Computed values

SrZn$_{7}$O$_{8}$ (P3m1)
functional: vdW-DF-cx
electron band mass: 0.18 m_e